Relaxed structures from a DFT study of Na on Zn's site at the Se core of the 30° Shockley partial in ZnSe (F-43m)

They can include metastable forms and reference structures, such as a clean host or a free molecule. Learned potentials proposed many of the starting structures, and made any amorphous part.

The defect in the dipole's cell (NaSe288Zn287, charge +1), relaxed in r2SCAN:
576
Lattice="21.4935 -19.6491 0.9503 20.2659 19.6491 -1.1305 0 0 16.0278" pbc="T T T"
Se 11.004 9.363 -0.542
Zn 27.243 10.263 -0.515
Se 27.246 12.695 -0.476
Se 15.689 6.102 -0.381
Zn 24.962 6.982 -0.409
Se 17.987 9.38 -0.378
Se 24.943 9.421 -0.427
Zn 13.325 10.169 -0.438
Zn 20.299 10.206 -0.373
Se 13.358 12.647 -0.436
Se 20.309 12.657 -0.352
Zn 15.686 13.454 -0.363
Zn 22.621 13.491 -0.38
Zn 22.739 3.698 -0.263
Se 22.671 6.141 -0.348
Zn 18 6.925 -0.343
Se 22.647 15.937 -0.315
Zn 18.075 16.757 -0.269
Se 20.456 2.86 -0.24
Se 25.257 -0.414 -0.06
Zn 13.865 0.385 -0.066
Zn 20.657 0.418 -0.062
Zn 27.502 0.471 -0.086
Se 18.381 -0.422 -0.029
Se 23.131 -3.676 0.104
Zn 18.501 -2.87 0.11
Zn 25.438 -2.872 0.128
Se 16.217 -3.716 0.198
Se 30.21 -3.619 0.233
Zn 30.191 -6.125 0.323
Zn 11.633 -3.041 0.286
Se 13.955 -7.018 0.385
Zn 9.294 -6.148 0.555
Se 9.307 -3.716 0.623
Zn 32.562 -2.914 0.575
Se 37.234 -3.728 0.66
Zn 4.692 -2.87 0.763
Se 39.692 -0.431 0.803
Zn 9.229 0.413 0.831
Se 4.738 -0.433 0.863
Se 32.774 -0.417 0.857
Zn 2.487 0.44 0.945
Zn 37.415 0.412 0.856
Se 9.939 2.694 1.069
Se 37.57 2.861 1.058
Zn 4.997 3.698 1.145
Zn 33.084 3.794 1.204
Se 33.068 6.21 1.277
Zn 30.75 0.672 1.407
Zn 7.52 6.93 1.404
Se 30.756 3.038 1.455
Zn 12.212 3.519 1.544
Se 12.163 6.025 1.527
Zn 28.416 7.037 1.461
Se 28.413 9.462 1.474
Zn 26.087 13.52 1.541
Se 26.137 6.168 1.591
Zn 14.469 6.875 1.612
Se 14.496 9.353 1.57
Se 21.471 9.4 1.627
Zn 16.812 10.179 1.624
Zn 23.776 10.234 1.584
Se 16.841 12.644 1.641
Se 23.781 12.676 1.61
Se 16.972 2.851 1.724
Se 23.908 2.867 1.75
Zn 19.268 3.675 1.749
Zn 26.169 3.734 1.666
Se 19.192 6.125 1.664
Zn 21.494 6.953 1.654
Zn 19.161 13.474 1.657
Se 19.21 15.931 1.727
Zn 21.532 16.779 1.707
Se 28.715 -0.401 1.943
Zn 17.164 0.41 1.933
Zn 24.085 0.425 1.929
Se 14.885 -0.433 1.993
Se 21.809 -0.414 1.957
Se 24.149 -16.762 2.051
Zn 19.625 -15.944 2.127
Se 19.653 -3.683 2.127
Zn 21.952 -2.866 2.1
Se 19.699 -13.493 2.206
Se 26.65 -13.485 2.19
Zn 22.026 -12.671 2.18
Se 22.044 -10.211 2.21
Zn 24.368 -9.402 2.221
Se 24.359 -6.935 2.194
Zn 19.708 -6.134 2.196
Zn 26.678 -6.136 2.236
Se 26.645 -3.66 2.152
Zn 15.01 -2.879 2.168
Zn 28.97 -2.89 2.195
Zn 15.13 -12.658 2.303
Se 29.01 -10.226 2.289
Zn 17.428 -9.4 2.263
Se 17.403 -6.955 2.26
Se 31.359 -6.947 2.343
Se 12.738 -3.731 2.333
Se 15.118 -10.227 2.357
Zn 31.336 -9.441 2.397
Zn 12.764 -6.161 2.365
Zn 10.463 -9.384 2.489
Se 10.451 -6.956 2.541
Zn 33.694 -6.182 2.512
Se 33.741 -3.699 2.579
Zn 8.131 -2.778 2.634
Se 5.841 -3.7 2.738
Zn 36.094 -2.906 2.668
Se 8.216 -0.404 2.83
Se 36.24 -0.438 2.848
Zn 40.852 0.418 2.823
Zn 5.946 0.39 2.853
Zn 33.998 0.462 2.882
Se 1.371 -0.416 2.956
Se 5.999 2.8 3.109
Zn 36.474 3.714 3.078
Se 34.149 2.89 3.187
Zn 31.913 7.031 3.295
Na 8.658 3.281 3.408
Se 8.673 6.119 3.37
Zn 29.558 3.835 3.473
Se 29.593 6.243 3.452
Zn 10.955 6.902 3.498
Se 11.024 9.396 3.458
Zn 27.242 10.267 3.489
Se 27.243 12.697 3.528
Se 13.457 2.812 3.628
Se 15.698 6.11 3.622
Zn 24.961 6.983 3.598
Se 17.995 9.386 3.629
Se 24.944 9.422 3.58
Zn 13.339 10.191 3.563
Zn 20.306 10.212 3.632
Se 13.367 12.666 3.57
Zn 15.695 13.466 3.644
Zn 22.633 13.5 3.623
Se 27.339 2.898 3.675
Zn 15.745 3.649 3.7
Zn 22.734 3.696 3.744
Se 22.671 6.14 3.66
Zn 18.006 6.93 3.66
Se 20.32 12.664 3.654
Se 22.672 15.945 3.695
Zn 18.082 16.76 3.742
Se 20.45 2.86 3.767
Se 11.448 -0.515 3.86
Zn 20.615 0.415 3.934
Zn 27.501 0.473 3.923
Se 18.329 -0.412 3.956
Se 25.256 -0.413 3.951
Zn 13.646 0.359 4
Se 20.744 -16.779 4.121
Zn 23.08 -15.949 4.099
Se 23.13 -3.675 4.117
Zn 18.461 -2.859 4.112
Zn 25.438 -2.871 4.136
Se 23.17 -13.489 4.175
Zn 18.569 -12.667 4.221
Zn 25.508 -12.681 4.197
Se 25.532 -10.208 4.223
Zn 20.891 -9.4 4.217
Se 20.871 -6.944 4.201
Se 27.867 -6.923 4.249
Zn 23.184 -6.136 4.192
Se 16.167 -3.681 4.188
Se 30.212 -3.619 4.24
Se 16.249 -13.493 4.296
Se 18.574 -10.217 4.261
Zn 27.862 -9.406 4.285
Zn 16.224 -6.126 4.256
Zn 30.194 -6.125 4.328
Zn 13.949 -9.394 4.358
Se 13.924 -6.959 4.367
Zn 11.565 -2.836 4.363
Se 11.63 -10.191 4.475
Zn 9.281 -6.111 4.558
Se 9.268 -3.694 4.616
Zn 32.563 -2.914 4.581
Se 37.24 -3.719 4.669
Zn 4.724 -2.859 4.77
Se 39.697 -0.43 4.82
Se 4.818 -0.422 4.9
Se 32.774 -0.415 4.862
Zn 37.419 0.41 4.867
Zn 2.553 0.433 4.963
Se 37.575 2.858 5.066
Zn 5.043 3.685 5.124
Zn 33.084 3.803 5.209
Se 33.068 6.22 5.281
Zn 7.52 6.957 5.301
Zn 30.752 0.678 5.411
Se 30.757 3.043 5.459
Se 12.205 6.111 5.523
Zn 28.414 7.038 5.468
Se 28.41 9.463 5.481
Zn 26.096 13.52 5.545
Se 10.113 2.704 5.632
Zn 12.308 3.639 5.643
Se 26.135 6.168 5.598
Zn 14.51 6.922 5.611
Se 14.515 9.39 5.577
Se 21.476 9.405 5.634
Zn 16.831 10.199 5.63
Zn 23.78 10.24 5.59
Se 16.854 12.661 5.648
Se 23.788 12.683 5.618
Se 16.968 2.861 5.735
Zn 26.164 3.733 5.672
Se 19.195 6.131 5.672
Zn 21.496 6.957 5.661
Zn 19.174 13.484 5.664
Se 19.226 15.939 5.736
Zn 21.551 16.784 5.713
Se 23.902 2.865 5.757
Zn 19.263 3.681 5.755
Se 28.719 -0.4 5.949
Zn 10.412 0.308 5.855
Zn 17.158 0.418 5.946
Zn 24.064 0.423 5.932
Se 14.887 -0.417 6.012
Se 21.781 -0.412 5.957
Se 24.184 -16.766 6.117
Zn 19.631 -15.948 6.136
Se 19.631 -3.675 6.125
Zn 21.935 -2.863 6.102
Se 19.705 -13.497 6.213
Se 26.657 -13.491 6.198
Zn 22.031 -12.674 6.183
Se 22.05 -10.215 6.215
Zn 24.372 -9.404 6.222
Se 24.364 -6.938 6.198
Zn 19.697 -6.127 6.198
Zn 26.682 -6.136 6.239
Se 26.649 -3.661 6.157
Zn 14.989 -2.855 6.188
Zn 28.972 -2.889 6.201
Zn 15.125 -12.631 6.306
Se 29.011 -10.209 6.307
Zn 17.42 -9.385 6.264
Se 17.387 -6.938 6.258
Se 12.718 -3.719 6.346
Se 15.104 -10.195 6.356
Zn 31.342 -9.438 6.392
Se 31.361 -6.944 6.352
Zn 12.755 -6.145 6.376
Zn 10.459 -9.381 6.491
Se 10.445 -6.952 6.537
Zn 33.697 -6.18 6.519
Se 33.742 -3.697 6.587
Zn 36.094 -2.905 6.676
Zn 8.165 -2.837 6.659
Se 5.859 -3.694 6.755
Zn 40.872 0.416 6.832
Se 8.248 -0.414 6.878
Se 36.236 -0.437 6.854
Zn 6.005 0.486 6.86
Zn 33.995 0.463 6.887
Se 1.399 -0.411 6.967
Se 6.29 2.919 7.128
Zn 36.474 3.714 7.079
Se 34.148 2.891 7.19
Zn 8.707 3.666 7.323
Zn 31.914 7.035 7.3
Se 8.663 6.137 7.352
Zn 29.558 3.836 7.477
Se 29.594 6.245 7.457
Zn 11.001 6.896 7.501
Se 11.013 9.385 7.468
Zn 27.242 10.264 7.498
Se 27.242 12.697 7.539
Se 15.71 6.13 7.635
Zn 24.959 6.983 7.606
Se 18.002 9.397 7.638
Se 24.943 9.423 7.588
Zn 13.335 10.184 7.571
Zn 20.314 10.221 7.64
Se 13.364 12.66 7.579
Zn 22.644 13.512 7.63
Se 13.532 2.849 7.69
Se 27.339 2.898 7.678
Zn 15.817 3.679 7.742
Se 22.668 6.139 7.669
Zn 18.018 6.942 7.67
Se 20.33 12.674 7.663
Zn 15.693 13.462 7.651
Se 22.695 15.961 7.704
Zn 18.082 16.759 7.745
Se 20.442 2.858 7.776
Zn 22.729 3.694 7.751
Se 25.256 -0.415 7.946
Zn 20.601 0.413 7.947
Zn 27.5 0.473 7.924
Se 11.511 -0.467 8.043
Se 18.309 -0.412 7.978
Zn 13.741 0.428 8.008
Se 20.745 -16.779 8.138
Zn 23.069 -15.941 8.117
Se 23.131 -3.678 8.111
Zn 18.453 -2.859 8.12
Zn 25.438 -2.872 8.138
Se 23.17 -13.484 8.187
Zn 18.569 -12.668 8.221
Zn 25.508 -12.677 8.189
Se 25.529 -10.206 8.232
Zn 20.892 -9.401 8.215
Se 20.873 -6.946 8.195
Zn 23.186 -6.137 8.192
Se 16.152 -3.676 8.202
Se 30.211 -3.618 8.248
Se 16.249 -13.494 8.288
Se 18.576 -10.219 8.253
Zn 27.853 -9.394 8.291
Se 27.866 -6.916 8.259
Zn 16.218 -6.123 8.263
Zn 30.194 -6.124 8.335
Zn 11.552 -2.866 8.342
Zn 13.942 -9.371 8.368
Se 13.908 -6.929 8.39
Se 11.629 -10.186 8.479
Zn 9.29 -6.152 8.562
Se 9.283 -3.722 8.642
Zn 32.562 -2.913 8.588
Se 37.239 -3.721 8.675
Zn 4.746 -2.831 8.767
Se 39.692 -0.43 8.818
Se 4.882 -0.378 8.896
Se 32.771 -0.415 8.867
Zn 9.409 0.427 8.928
Zn 37.415 0.413 8.87
Zn 2.583 0.436 8.969
Se 37.571 2.861 9.073
Zn 5.109 3.701 9.127
Zn 33.08 3.797 9.213
Se 33.066 6.214 9.284
Zn 7.496 6.959 9.332
Zn 30.746 0.674 9.415
Se 9.8 2.833 9.38
Se 30.752 3.04 9.464
Se 12.167 6.054 9.542
Zn 28.417 7.037 9.474
Se 28.415 9.463 9.488
Zn 12.162 3.565 9.567
Se 26.137 6.169 9.604
Zn 14.487 6.886 9.621
Se 14.498 9.361 9.586
Se 21.474 9.403 9.643
Zn 16.817 10.184 9.637
Zn 23.779 10.24 9.598
Se 23.789 12.686 9.627
Zn 26.096 13.526 9.554
Zn 26.17 3.734 9.677
Se 19.191 6.123 9.684
Zn 21.493 6.954 9.671
Se 16.846 12.648 9.655
Zn 19.167 13.477 9.669
Se 19.221 15.934 9.739
Zn 21.544 16.783 9.713
Se 16.977 2.841 9.769
Se 23.909 2.866 9.76
Zn 19.275 3.672 9.777
Se 21.806 -0.418 9.945
Zn 24.082 0.424 9.931
Se 28.714 -0.401 9.953
Zn 17.129 0.396 9.976
Se 24.25 -16.759 10.096
Zn 19.626 -15.943 10.146
Se 19.648 -3.687 10.114
Zn 21.948 -2.869 10.101
Se 14.822 -0.428 10.085
Se 19.7 -13.492 10.218
Se 26.653 -13.485 10.204
Zn 22.025 -12.666 10.189
Se 22.044 -10.209 10.221
Zn 24.367 -9.401 10.228
Se 17.4 -6.956 10.246
Se 24.36 -6.936 10.205
Zn 19.707 -6.137 10.196
Zn 26.678 -6.134 10.249
Se 26.645 -3.66 10.163
Zn 14.996 -2.872 10.212
Zn 28.97 -2.89 10.208
Zn 15.126 -12.652 10.301
Se 15.114 -10.219 10.338
Se 29.012 -10.215 10.305
Zn 17.427 -9.4 10.261
Zn 31.343 -9.437 10.403
Se 31.359 -6.946 10.36
Zn 12.742 -6.1 10.403
Se 12.678 -3.639 10.41
Zn 10.468 -9.39 10.501
Zn 33.695 -6.181 10.526
Se 10.451 -6.957 10.553
Se 33.739 -3.699 10.594
Zn 8.186 -2.887 10.679
Zn 36.092 -2.906 10.681
Se 5.865 -3.678 10.765
Zn 40.861 0.422 10.825
Se 1.389 -0.409 10.946
Se 8.336 -0.435 10.922
Se 36.232 -0.438 10.856
Zn 6.031 0.442 10.923
Zn 33.991 0.462 10.893
Zn 36.464 3.714 11.084
Se 6.237 2.89 11.163
Se 34.141 2.889 11.196
Zn 8.58 3.7 11.292
Zn 31.913 7.019 11.307
Se 8.64 6.155 11.365
Zn 29.558 3.83 11.485
Se 29.592 6.238 11.464
Zn 10.989 6.892 11.52
Se 11.007 9.377 11.477
Zn 27.24 10.254 11.503
Se 27.235 12.686 11.546
Se 15.674 6.082 11.643
Zn 24.962 6.98 11.611
Se 17.984 9.373 11.644
Se 24.94 9.419 11.594
Zn 13.331 10.177 11.58
Zn 20.298 10.206 11.647
Se 13.359 12.653 11.585
Zn 22.63 13.5 11.638
Se 13.4 2.761 11.656
Se 27.339 2.896 11.686
Zn 15.729 3.623 11.728
Se 22.671 6.139 11.675
Zn 17.992 6.913 11.676
Se 20.317 12.661 11.669
Zn 15.688 13.458 11.657
Se 22.673 15.95 11.707
Zn 18.075 16.757 11.747
Se 20.466 2.855 11.784
Zn 22.747 3.696 11.758
Se 18.375 -0.432 11.947
Zn 20.652 0.411 11.935
Zn 27.501 0.472 11.932
Se 25.256 -0.414 11.956
Se 20.765 -16.775 12.132
Zn 23.1 -15.94 12.1
Se 23.13 -3.676 12.119
Zn 18.491 -2.879 12.117
Zn 25.438 -2.871 12.146
Se 23.168 -13.482 12.187
Zn 18.564 -12.665 12.227
Zn 25.501 -12.673 12.207
Se 25.527 -10.205 12.237
Zn 20.887 -9.398 12.224
Se 20.87 -6.943 12.204
Zn 23.183 -6.136 12.2
Se 16.201 -3.722 12.177
Zn 13.789 0.399 12.163
Se 16.245 -13.493 12.295
Se 18.571 -10.217 12.263
Zn 13.956 -9.43 12.35
Zn 27.855 -9.405 12.302
Se 13.941 -6.997 12.345
Se 27.865 -6.925 12.265
Zn 16.244 -6.167 12.259
Zn 30.192 -6.127 12.345
Se 30.209 -3.621 12.255
Se 11.631 -10.204 12.487
Zn 11.585 -3.051 12.53
Zn 9.286 -6.188 12.58
Zn 32.562 -2.916 12.596
Se 9.272 -3.753 12.675
Se 37.234 -3.725 12.68
Zn 4.719 -2.846 12.783
Se 39.686 -0.43 12.812
Se 4.816 -0.394 12.887
Se 32.773 -0.418 12.877
Zn 37.409 0.412 12.871
Zn 2.53 0.44 12.961
Zn 9.319 0.479 12.973
Se 37.566 2.86 13.072
Se 11.562 -0.608 13.205
Zn 5.079 3.701 13.179
Zn 33.081 3.795 13.224
Se 9.772 2.858 13.268
Se 33.066 6.21 13.295
Zn 30.749 0.672 13.426
Zn 7.487 6.95 13.379
Se 30.753 3.037 13.473
Se 12.156 6.046 13.549
Zn 28.414 7.027 13.483
Se 28.406 9.451 13.495
Zn 12.161 3.565 13.602
Se 26.134 6.164 13.611
Zn 14.478 6.878 13.634
Se 14.491 9.352 13.592
Se 21.468 9.399 13.648
Zn 16.81 10.176 13.644
Zn 23.773 10.231 13.605
Se 23.775 12.674 13.634
Zn 26.083 13.501 13.565
Se 16.986 2.843 13.738
Zn 26.171 3.73 13.687
Se 19.189 6.126 13.687
Zn 21.493 6.952 13.675
Se 16.839 12.641 13.66
Zn 19.159 13.472 13.676
Se 19.206 15.929 13.744
Zn 21.526 16.779 13.72
Se 23.911 2.864 13.772
Zn 19.281 3.681 13.766
Zn 24.082 0.422 13.944
Se 15.062 -0.493 14.035
Se 21.805 -0.416 13.965
Se 28.715 -0.402 13.961
Zn 17.301 0.419 13.959
Se 24.224 -16.759 14.105
Zn 19.619 -15.941 14.133
Se 19.653 -3.687 14.133
Zn 21.952 -2.867 14.114
Se 19.697 -13.491 14.222
Se 26.643 -13.485 14.215
Zn 22.021 -12.663 14.194
Se 22.041 -10.206 14.227
Zn 24.364 -9.399 14.237
Se 24.358 -6.934 14.212
Zn 19.708 -6.139 14.21
Se 26.644 -3.661 14.17
Zn 15.088 -2.945 14.205
Zn 28.969 -2.89 14.215
Zn 15.127 -12.653 14.314
Se 29.008 -10.223 14.318
Zn 17.424 -9.405 14.277
Se 17.401 -6.96 14.266
Zn 26.677 -6.136 14.255
Se 15.11 -10.22 14.355
Zn 31.34 -9.445 14.42
Se 31.357 -6.953 14.368
Zn 12.798 -6.324 14.397
Se 12.849 -3.907 14.388
Zn 10.459 -9.419 14.512
Zn 33.693 -6.186 14.535
Se 10.453 -6.991 14.563
Se 33.739 -3.703 14.601
Zn 8.131 -2.899 14.701
Zn 36.092 -2.907 14.688
Se 5.828 -3.711 14.768
Se 8.127 -0.451 14.847
Zn 40.84 0.418 14.827
Se 1.36 -0.415 14.945
Se 36.238 -0.439 14.866
Zn 5.881 0.464 14.942
Zn 33.996 0.461 14.902
Zn 36.473 3.713 15.093
Se 6.223 2.891 15.182
Se 34.147 2.888 15.205
Zn 8.622 3.647 15.303
Zn 31.913 7.018 15.319
Se 8.639 6.117 15.385
Zn 29.559 3.829 15.495
Se 29.592 6.237 15.473
Zn 10.981 6.87 15.546
Se 11.631 -0.622 15.636
Se 13.492 2.788 15.61
Se 27.34 2.895 15.696
Zn 15.783 3.649 15.718
Se 20.725 -16.778 16.128
Zn 23.043 -15.93 16.092
Se 23.162 -13.476 16.191
Zn 18.567 -12.669 16.239
Zn 25.5 -12.669 16.228
Se 25.525 -10.201 16.243
Zn 20.889 -9.401 16.237
Se 20.87 -6.945 16.218
Zn 23.184 -6.136 16.211
Se 16.247 -13.495 16.307
Se 18.572 -10.219 16.276
Zn 27.853 -9.402 16.315
Se 27.864 -6.921 16.271
Zn 16.246 -6.161 16.282
Zn 13.962 -9.445 16.389
Se 11.631 -10.207 16.501
